Formula	Method	3p orbital population per S atom (occupied states)	Occupied S 3p band centre relative to the VBM [eV]	2p orbital population per O atom (occupied states)	Occupied O 2p band centre relative to the VBM [eV]
anhydrite (CaSO4)	r2SCAN meta-GGA	1.2	-6.09	5.0	-2.78